Computed values

amorphous SiO2 with 4.1 OH per nm², surface O atom (bonded to Si, and to C of the adsorbate; accepting an H bond from O; 0.4 Å below the adsorbate-free surface's top heavy atom) beside reacted CH2 (turned into CH3 (with H from the slab, on O)), coverage 0.69 per nm² / r²SCAN on r²SCAN+rVV10 geometries (remark: one small patch, and a learned potential made the glass; the surface is metastable, as it has a lower form; other products may be lower) / atoms-in-molecules (AIM) charge on O in the ground state: -1.39 e / q$_{Bader}$(O) with the core hole (hole charge included): -0.78 e
hydroxylated m-HfO$_2$(-111) with terminal and bridging OH coverages of 2.3 and 2.3 nm⁻², surface O atom (bonded to 2 H and Hf; donating an H bond to O; 0.1 Å above the adsorbate-free surface's top heavy atom) beside reacted ZrCl4 (split into Cl3Zr (on Hf and O) and Cl (on Hf)), surface coverage 0.76 nm⁻² / r²SCAN on r²SCAN+rVV10 geometries (remark: other products may be lower) / atoms-in-molecules (AIM) charge on O in the ground state: -1.34 e / q$_{Bader}$(O) with the core hole (hole charge included): -1.04 e
wurtzite ZnO (P6$_3$mc), vacancy on the O sublattice neighboring S replacing O (V$_{\mathrm{O}}$–S$_{\mathrm{O}}$), charge 0, atom: O with 4 Zn at 1.96 to 1.97 Å, 3.3 Å from the defect / r²SCAN / QTAIM atomic charge of O in the ground state: -1.27 e / Bader charge difference Δq of O (defective minus pristine crystal): 0.00 e
clean α-Al$_2$O$_3$(0001) surface, surface O atom (bonded to 2 Al, and to Si of the adsorbate; 0.2 Å above the adsorbate-free surface's top heavy atom) beside reacted SiH4 (split into SiH3 (on Al and O) and H (on Al)), surface coverage 0.73 nm⁻² / r²SCAN on r²SCAN+rVV10 geometries (remark: other products may be lower) / atoms-in-molecules (AIM) charge on O in the ground state: -1.68 e / q$_{Bader}$(O) with the core hole (hole charge included): -0.98 e
amorphous InGaZnO4 with 6.9 OH per nm², surface O atom (bonded to Zn and Ga, and to Ti of the adsorbate; 0.6 Å below the adsorbate-free surface's top heavy atom) beside the adsorbed product of the step O-H* + Ti(NMe2)4 → O-Ti(NMe2)3* + HNMe2, coverage 0.86 per nm² / r²SCAN on r²SCAN+rVV10 geometries (remark: one small patch, and a learned potential made the glass; the surface is metastable, as it has a lower form; the product may have lower forms) / atoms-in-molecules (AIM) charge on O in the ground state: -1.27 e / q$_{Bader}$(O) with the core hole (hole charge included): -0.79 e